DFT results

Fe1 Te4 Zn3 [P-4m2] | r2SCAN | calculated density 5.56 g/cm^3 | energy above the convex hull of competing phases 45 meV/atom | cohesive energy per atom 2.68 eV atom⁻¹
Br5 I7 La2 Rb6 [P1] | r2SCAN+rVV10 | formation enthalpy -1.89 eV atom⁻¹
KMoS2 [P-1] | r2SCAN | theoretical band-gap energy 0.90 eV
B1 Be1 Fe1 [Pnma], NSP calculation | r2SCAN | bulk modulus 265 GPa
Ag2 Cd1 Sn1 Te4 [I-42m] | r2SCAN+rVV10 | magnetization M 0.00 Bohr magnetons per atom
B1 Ba1 F7 Zn1 [P21/m] | r2SCAN+rVV10 | magnetization M 0.00 Bohr magnetons per atom
Bi1 Cs2 I6 In1 [Fm-3m] | HSE06 | theoretical band-gap energy 0.45 eV
Cl8 F55 I1 Sn16 [P4mm] | r2SCAN+rVV10 | calculated density 4.10 g/cm^3 | energy above the convex hull of competing phases 25 meV/atom | cohesive energy per atom 3.89 eV atom⁻¹
Cu1 P3 Si4 [Amm2] | HSE06 with spin-orbit coupling | difference between the direct and fundamental band gaps (HSE06+SOC) 0.00 eV | SOC-induced band gap narrowing (HSE06) 0.00 eV
Mn1 Ni2 Si1 [I4/mmm] | r2SCAN | bulk modulus 188 GPa
BaMg2FeTe4Br [I4/mcm] | PBE | volume 29.0 Å³/atom
Cs1 Pa1 Se3 [P63/mmc] | r2SCAN+rVV10 | formation enthalpy -1.58 eV atom⁻¹